Computed values

## cubic ZnSe, interstitial Ti atom (Ti_i)
DFT (r2SCAN) results
r_min(Ti–Se), charge state q = +4: 2.39 Å
r_min(Ti–Se), charge state q = +3: 2.45 Å
r_min(Ti–Zn), charge state q = +2: 2.69 Å
r_min(Ti–Zn), charge state q = +1: 2.64 Å

## aqueous conversion of [Sn(C5H7O2)(H2O)2]⁺ (distorted seesaw, singlet, ligand bound by 2 carbonyl O) to [Sn(C5H7O2)(H2O)3]⁺ (square pyramidal, singlet, ligand bound by 2 carbonyl O), balanced by liquid water; ligand, in any protonation state: acetylacetonate
PBE0-D3(BJ)/SMD//B3LYP-D4 with no outer waters results
remark: not checked against measurements
standard-state Gibbs free energy change (25 °C): 16.8 kJ mol⁻¹

## monoclinic polymorph of HfO2 (P21/c) with 50% overall cation-site Zr occupancy built up by filling adjacent cation layers in turn parallel to the bc plane of the polar phase, fully relaxed Hf16Zr16O64 supercell
hybrid DFT (HSE06) results
average clamped static dielectric constant: 18.1
smallest eigenvalue of the static εr tensor at zero strain change: 15.2
intermediate principal low-frequency dielectric constant at constant strain, ionic plus electronic: 18.6
greatest principal value of the static relative permittivity tensor at zero strain change: 20.4

## silicon (100)-(2×1) with a single chlorine on each dimer atom, etch step Cl(g) → Cl (on its neighbour Si), with the surface's Ge-Si (the named bond) parted (the first reaction of Cl• near the Ge-Si dimer bond of (*Si)2(*SiCl)GeCl; Ge in place of the reacting Si atom), 1.18 nm² slab cell
r2SCAN+rVV10 results
remark: this method missed its lab check on barriers; another bond may react more easily; its electronic state is in doubt; semilocal DFT tends to lower or remove radicals' barriers; the etchant has already bound at the start; the path was followed in a higher electronic state; the saddle may be that of another motion; without the halogen atom's spin-orbit coupling
transition-state energy relative to the separated reactants: -1.04 eV

## a-SiO2, reaction Si-O + H2 → Si-H + H-O of one molecule with one Si-O bond, for one 1.62 Å Si–O bond chosen for its low-energy transition state, attacked Si coordinated by 4 O, leaving O by 2 Si, Si–O–Si angle 132°
r2SCAN on r2SCAN+rVV10 geometries results
remark: not checked against measurements; a learned potential made the glass
initial-state energy (molecule next to the bond) referenced to the free gas and the bare glass: -0.01 eV

## dissociative electron attachment to gas-phase CF3CF2CH3 producing CH3CF2⁻ and CF3, parent molecule: 1,1,1,2,2-pentafluoropropane
PBE0-D3(BJ)//ωB97X-D3(BJ) results
remark: not checked against measurements
Eth (thermochemical, 0 K): 3.37 eV

## SiI* + H* → HI* + Si* on the Si-terminated IrSi(011) surface (b < a < c)
harmonic transition-state theory on r2SCAN+rVV10//rev-vdW-DF2 results
remark: the same calculation in rev-vdW-DF2 missed its lab check on barriers; no saddle, and the path may rise further
log10(k_rev/s⁻¹) at 300 °C, per site at unit coverages: 13.1

## (Sc, Ta) co-doped monoclinic ZrO2 (P21/c) with 6.25% Sc and 6.25% Ta on the cation sites, σ = 0, single SQS configuration, Zr28Sc2Ta2O64
DFT (LDA) results
remark: not checked against measurements
E − E_Pca2_1: -41.0 meV per formula unit

## CoSi2 film grown by thermal ALD from successive Co2(CO)8, SiHCl3 and H2 exposures, in that order, on Si-terminated CoSi2(111), doses: 10 Pa for 2 s then 100 Pa for 10 s then 100 Pa for 10 s, with 5 s purges
a mean-field microkinetic model on r2SCAN+rVV10//rev-vdW-DF2 (worse than guessing on published processes) results
remark: this model missed its lab check; growth from the precursor alone may be false; the model has no sink for the precursor's carbon, so any that stays limits growth; no growth of CoSi2, with solid SiC favoured; that may be false, as this functional puts deposition too far uphill
net areal density of Co atoms added per cycle at 100 °C: 0.00 atoms/nm²
net areal density of Si atoms added per cycle at 100 °C: 0.00 atoms/nm²

## SiPh(OMe)3 adsorbed on bare Cu(111), coverage 0.67 per nm², intact
r2SCAN+rVV10 results
Bader charge on the adsorbate (net, positive for electron loss): -0.08 e
adsorption-induced work function change: -1.41 eV

## hydrogen interstitial (H_i) in low-density amorphous InGaZnO4, density 5.53 g/cc, 168-atom cell, configuration 8
r2SCAN + transition-state theory results
remark: a learned potential made the glass; not checked against measurements
H/D diffusivity ratio, DH/DD, at 100 °C: 2.3
H/D diffusivity ratio, DH/DD, at 200 °C: 2.3
H/D diffusivity ratio, DH/DD, at 300 °C: 2.1
H/D diffusivity ratio, DH/DD, at 400 °C: 1.9

## α-Al2O3 in R-3c, #167, Ta substitutional on Al (Ta_Al)
DD-RSH-CAM results
remark: spin-orbit coupling matters here, and is left out; less sure for a partly filled d or f shell; the host's gap may be too wide
trap level Et − Ev (-1/-2): 9.13 eV
trap depth Ec − Et (-1/-2): 0.85 eV

## bare W(110), C atom (in C2H5S; bonded to 2 H, C and S) of the adsorbed product of the step EtSH → SEt* + H* (EtSH dissociates at a bond to H), coverage 0.88 per nm²
r2SCAN+rVV10 results
remark: the product may have lower forms
length of the C–H bond: 1.09 Å
r(C-C): 1.51 Å
length of the C–S bond: 1.85 Å
vertical position with respect to the top non-H surface atom prior to adsorption: 3.6 Å

## bilayer of GaSe-type In2SSe (Se-In-In-S from the bottom) on InSe in AbbA CaaC stacking, bottom-up stacking notation, uppercase anions, strained into a commensurate 1×1 cell
optB86b-vdW results
remark: not checked against measurements; sensitive to the choice of valence shells
stacking energy relative to AbbA BccB: -0.39 meV per unit cell
vdW gap d_vdW (atomic plane to atomic plane): 3.028 Å

## a-SiN:H with 20 at.% H (Si44N62H26 model), one NO molecule, passing through one cell's bottleneck ring (8 Si, 8 N), centered 1.18 Å from the nearest glass atom before insertion, nearest contact N···N = 1.94 Å
r2SCAN+rVV10 results
remark: not checked against measurements; the glass is a bond-switching model; the search can miss sites where the gas takes an electron or reacts; for the intact gas, which may also react with the glass; the gas is partly an ion, which semilocal DFT favours
permeation barrier (highest point on the lowest-barrier path through the glass, relative to the free gas): 1.29 eV
activation energy for diffusion, from the most stable site to the top of the easiest path through the glass: 1.46 eV
ZPE correction to the activation energy of permeation: 0.06 eV

## hydroxylated MgO(111), with 13.1 bridging OH per nm², band of the rock of CH3 bonded to Si (the highest in wavenumber of 3 such; 3 modes per cell) at the reacting site after the step O-H* + SiMe3(NMe2) → O-SiMe3* + HNMe2, 0.9 nm² cell
r2SCAN+rVV10 results
remark: such values missed their lab check in r2SCAN+rVV10; the product may have lower forms
intensity-weighted centroid of the harmonic frequencies: 835 cm⁻¹
ω_harm (D in place of H): 709 cm⁻¹

## hexagonal Hf in P63/mmc, #194, Ru solute
optB86b-vdW on r2SCAN geometries results
remark: the same calculation in r2SCAN missed its lab check on differences between solutes
equilibrium activation energy for diffusion by the vacancy mechanism, relative to its most stable site: 2.98 eV

## a 4-atom In cluster on bare NiSi(010), in the setting Pnma, whose b is the shortest axis, lowest flat-lying form
r2SCAN+rVV10 results
remark: the thin slab distorts; the surface is metastable, as it has a lower form
minimum intra-cluster In-In bond length: 3.32 Å
d_min(Ni_surf): 2.58 Å
Q_Bader of the cluster: 1.44 e
net Hirshfeld spin moment of the cluster: 0.0 μB
E_adh, frozen free-cluster reference (positive = bound): 9.63 eV

## m-HfO2, interstitial Ti atom (Ti_i), charge -1, spin 1/2, about C1 symmetry, nucleus: O with 4 Hf at 2.10 to 2.25 Å, 3.24 Å from the atom with the most spin
DD-PBE0 on HSE06 geometries results
isotropic ¹⁷O hyperfine constant A_iso: -16.4 MHz
uniaxial hyperfine constant b of the oxygen-17 nucleus (A∥ = a + 2b): -3.62 MHz
¹⁷O CQ: -0.96 MHz
net spin within the atom's Voronoi cell: 0.052 electrons

## monoclinic P21/c ZrO2 with 3.12% cation-site Ca doping and 1.56% of O sites vacant for charge compensation, σ = 0, single SQS configuration, Zr31CaO63
r2SCAN+rVV10 results
calculated density: 5.708 g/cm³
ω_eff of the polar phonons: 346 cm⁻¹

## Co(0001) (clean surface), ordered monolayer of the amine C4H11N (R-NH2 → RNH2*, R = butyl), packing density 3.81 molecules/nm², 1 per supercell
rev-vdW-DF2 results
remark: not checked against measurements; uncertain by about 0.2 μB
spin moment change Δms of the FM slab on coating: -0.2 μB per molecule

## H-adsorbed Al(111) (θ = 4.8 H/nm², initially adsorbate-free surface), reaction 1/2 H2(g) → H(surface), 0.83 nm² slab cell
RPBE//r2SCAN+rVV10 results
remark: r2SCAN+rVV10 missed its lab check; a rebuilt layer, which a real surface needn't reach
mean energy of reaction for building up this coverage from zero: 0.26 eV
average reaction energy from 3.6 per nm² to this coverage: -0.06 eV

## reaction GeFI2(g) + e⁻ → GeFI(g) + I⁻(g)
CCSD(T)//ωB97X-D3(BJ) results
remark: not checked against measurements
Eth (thermochemical, 0 K): -2.17 eV

## CHNC on the (111) surface of molybdenum
r2SCAN+rVV10//rev-vdW-DF2 results
remark: the same calculation in rev-vdW-DF2 missed its lab check
reaction energy to form it from the gases CH4, NH3 and H2: 2.48 eV

## (0001) surface of 4H-SiC with every top-layer Si atom terminated by a single OH, Hf atom (bonded to 4 I, and to 3 O of the surface) of intact adsorbed HfI4, θ = 1.02 nm⁻²
r2SCAN+rVV10 results
remark: an idealized termination
min. Hf-I bond distance: 2.79 Å
longest Hf-I bond distance: 2.94 Å
shortest Hf–O bond length to the surface: 2.29 Å
d_max(Hf–O) to the surface: 2.40 Å
vertical position with respect to the top non-H surface atom prior to adsorption: 1.7 Å

## free-standing (10-10) film of 2 cation layers cut from hexagonal (P-3m1) La2O3, indexed with a = 3.9 Å, b = 3.9 Å, c = 6.1 Å, no adsorbates
r2SCAN+rVV10 results
remark: not checked against measurements; it may have no barrier to the lower form; only metastable
mean nearest-neighbor cation–anion distance in cation layer 1 from the surface (two-face average): 2.377 Å

## gas-phase electron-impact dissociative ionization e + N2F2 → NF⁺ + NF + 2e, parent molecule: difluorodiazene
B2GP-PLYP-D3(BJ)//ωB97X-D3(BJ) results
remark: this method's mean absolute error is over its lab check's limit
Eth (thermochemical, 0 K): 16.03 eV

## O vacancy holding two H in amorphous In-Ga-Zn oxide (In:Ga:Zn = 5:1:6), mean value over the sites
hybrid DFT (HSE06) results
remark: a learned potential made the glass; not checked against measurements
ΔEr per H, empty vacancy (charge 0) + H2(g) → filled vacancy (charge 0), Fermi level at the conduction-band minimum, negative = exothermic: 0.24 eV
ΔEr per H, empty vacancy (charge +2) + H2(g) → filled vacancy (charge 0), Fermi level at the conduction-band minimum, negative = exothermic: 0.37 eV

## polar dissociation of an isolated SnF2Cl molecule to SnFCl⁺ and F⁻ by electron impact
r2SCAN-D4//ωB97X-D3(BJ) results
remark: not checked against measurements
Eth (thermochemical, 0 K): 9.94 eV

## the gas-phase reaction GaH2(NEt2) → GaH + HNEt2
transition-state theory on PBE0-D3(BJ) results
remark: not checked against measurements
log10 k_uni (s⁻¹) in the high-pressure limit at 200 °C: -12.4
log10 k_uni (s⁻¹) in the high-pressure limit at 300 °C: -7.9
log10 k_uni (s⁻¹) in the high-pressure limit at 400 °C: -4.7

## the gas-phase dissociation S(OH)(OiPr) → S(OH) + OiPr
B2GP-PLYP-D3(BJ)//ωB97X-D3(BJ) results
remark: not checked against measurements
bond cleavage energy at 0 K: 2.77 eV

## gaseous W(OH)3, name: trihydroxotungsten
ωB97M-V//ωB97X-D3(BJ) results
contribution of tungsten 6s atomic orbitals to the molecular orbital holding the excess electron in the relaxed anion: 43 %
contribution of tungsten 5d atomic orbitals to the molecular orbital holding the excess electron in the relaxed anion: 39 %
contribution of hydrogen 1s atomic orbitals to the molecular orbital holding the excess electron in the relaxed anion: 5 %
residual weight of the relaxed anion's extra-electron orbital after projecting out the occupied free-atom shells: 10 %
root-mean-square orbital radius r_rms of the excess electron (relaxed anion): 2.3 Å